Computed values

Task: estimate the DFT-PBEsol result for Ge5SiN8 (#6) (+2% biaxial strain in the (100) plane, other dimensions held).
Answer: E_strain 13.41 meV/atom and mean biaxial stress (tension positive) 8.550 GPa

Task: estimate the MACE-MPA-0 (machine-learned potential) result for SrCaTi2O6 (#121) (-1.2% biaxial strain in the (001) plane).
Answer: E_strain 3.195 meV/atom and mean biaxial stress (tension positive) -3.647 GPa

Q: What does PBE+D3(BJ) give for demicheleite-(Br) (bismuth sulfobromide) (-4.5% biaxial strain in the (100) plane)?
A: The E_strain is 24.78 meV/atom and the mean biaxial stress (tension positive) is -3.659 GPa.

Task: estimate the DFT (LDA) result for Ta2WMoSe8 (#25) (+3.6% biaxial strain in the (010) plane, other dimensions held).
Answer: E_strain 32.61 meV/atom and mean biaxial stress (tension positive) 6.774 GPa

Task: estimate the DFT-r2SCAN result for Pb4Zr2Sb2O13 (#44) (-1.2% uniaxial strain along [100]).
Answer: E_strain 1.436 meV/atom and uniaxial normal stress (compression negative) -2.480 GPa

Task: estimate the PET-OMat-S (machine-learned potential) result for Hf2Nb2CrN5 (#139) (+2.4% biaxial strain in the (001) plane).
Answer: E_strain 17.65 meV/atom and mean biaxial stress (tension positive) 10.20 GPa

Task: estimate the DFT-PBEsol result for 4H-germanium (+1% biaxial strain in the (0001) plane).
Answer: E_strain 2.244 meV/atom and mean biaxial stress (tension positive) 1.470 GPa

Task: estimate the DFT (LDA) result for cesium tin(IV) iodide double perovskite (-2% uniaxial strain along [001]).
Answer: E_strain 0.506 meV/atom and uniaxial normal stress (compression negative) -0.207 GPa

Task: estimate the DFT-PBE result for β-germanium nitride (#176) (+2.4% biaxial strain in the (0001) plane).
Answer: E_strain 16.94 meV/atom and mean biaxial stress (tension positive) 8.494 GPa

Q: What does DFT-PBE give for Ga5AlAs6 (#146) (+3.6% biaxial strain in the (0001) plane)?
A: The E_strain is 26.50 meV/atom and the mean biaxial stress (tension positive) is 4.577 GPa.

Task: estimate the DFT-PBE result for CaZn2 (#191) (+2% biaxial strain in the (0001) plane, other dimensions held) (remark: doubtful).
Answer: E_strain 4.852 meV/atom

Q: What does PBE+D3(BJ) give for InGa3Se3S (#156) (+1.6% biaxial strain in the (0001) plane, other dimensions held)?
A: The E_strain is 3.750 meV/atom and the mean biaxial stress (tension positive) is 1.676 GPa.

Q: What does PW91 give for Ge3Si (#156) (-4.5% biaxial strain in the (0001) plane, other dimensions held)?
A: The E_strain is 59.00 meV/atom and the mean biaxial stress (tension positive) is -10.16 GPa.

Q: What does revPBE give for SiSn (#216) (+2% uniaxial strain along [111], other dimensions held)?
A: The E_strain is 3.813 meV/atom and the uniaxial normal stress (compression negative) is 2.072 GPa.

Task: estimate the PET-OMAD-S (machine-learned potential) result for In2NAs (P3m1) (-1.5% biaxial strain in the (10-10) plane).
Answer: E_strain 3.643 meV/atom and mean biaxial stress (tension positive) -1.809 GPa

Task: estimate the DFT-PBE result for W3MoO12 (P4) (+2% uniaxial strain along [001], other dimensions held).
Answer: E_strain 1.833 meV/atom and uniaxial normal stress (compression negative) 1.596 GPa

Q: What does PBEsol+D3(BJ) give for Al2NP (#156) (+1% biaxial strain in the (0001) plane)?
A: The E_strain is 1.850 meV/atom and the mean biaxial stress (tension positive) is 1.950 GPa.

Q: What does DFT-PBEsol give for AgLi3H8N4 (#82) (-3% biaxial strain in the (001) plane)?
A: The E_strain is 3.397 meV/atom and the mean biaxial stress (tension positive) is -1.902 GPa.

Q: What does DFT (LDA) give for an isolated sheet of SnGeSeTe (+1.6% uniaxial strain along a shortest lattice vector)?
A: The E_strain is 1.070 meV/atom and the uniaxial stress (tension positive) is 0.956 N/m.

Q: What does DFT-PBE give for Pb2HfTiO6 (#25) (+1.6% biaxial strain in the (001) plane)?
A: The E_strain is 4.122 meV/atom and the mean biaxial stress (tension positive) is 3.191 GPa.

Task: estimate the GFN1-xTB (tight binding) result for SnGeSi4 (P-1) (-1.5% uniaxial strain along [010], other dimensions held).
Answer: E_strain 2.382 meV/atom and uniaxial normal stress (compression negative) -2.160 GPa

Q: What does PET-OMat-S (machine-learned potential) give for TiV2NbO8 (#65) (-1% biaxial strain in the (001) plane)?
A: The E_strain is 1.988 meV/atom and the mean biaxial stress (tension positive) is -2.825 GPa.

Task: estimate the PET-OMat-S (machine-learned potential) result for BaSr2Cl6 (#174) (-4.5% biaxial strain in the (0001) plane, other dimensions held).
Answer: E_strain 34.36 meV/atom and mean biaxial stress (tension positive) -4.963 GPa

Task: estimate the PET-OMat-S (machine-learned potential) result for low-temperature Mn4Al11 (+3.6% biaxial strain in the (100) plane).
Answer: E_strain 23.14 meV/atom and mean biaxial stress (tension positive) 7.277 GPa

Task: estimate the EAM (force field) result for Ta3WMo2 (Amm2) (-2.25% uniaxial strain along [010], other dimensions held).
Answer: E_strain 10.32 meV/atom and uniaxial normal stress (compression negative) -8.973 GPa

Task: estimate the MACE-MPA-0 (machine-learned potential) result for Cd4Zn2SSe5 (#156) (-1.5% biaxial strain in the (0001) plane, other dimensions held).
Answer: E_strain 4.130 meV/atom and mean biaxial stress (tension positive) -1.669 GPa

Q: What does Stillinger-Weber (force field) give for ZnHgTe2 (#115) (+0.5% biaxial strain in the (001) plane)?
A: The E_strain is 0.314 meV/atom and the mean biaxial stress (tension positive) is 0.321 GPa.

Q: What does SevenNet-0 (machine-learned potential) give for Zn3GaAlO6 (#160) (-3% uniaxial strain along [0001])?
A: The E_strain is 6.880 meV/atom and the uniaxial normal stress (compression negative) is -6.414 GPa.

Q: What does PET-MAD-S 1.6 (machine-learned potential) give for TiSi2O6 (#5) (-0.75% biaxial strain in the (001) plane)?
A: The E_strain is 0.300 meV/atom and the mean biaxial stress (tension positive) is -0.402 GPa.

Task: estimate the DFT-PBE result for an isolated sheet of Ga3Te2Se (+3% biaxial strain in its plane).
Answer: E_strain 10.97 meV/atom and mean in-plane 2D stress (positive = tensile) 1.493 N/m

Q: What does Stillinger-Weber (force field) give for Zn4SSe2Te (#156) (+0.8% biaxial strain in the (0001) plane)?
A: The E_strain is 1.637 meV/atom and the mean biaxial stress (tension positive) is 1.374 GPa.

Q: What does vdW-DF-C09 give for zinc-blende CdSe (F-43m) (-3% uniaxial strain along [001])?
A: The E_strain is 1.448 meV/atom and the uniaxial normal stress (compression negative) is -0.566 GPa.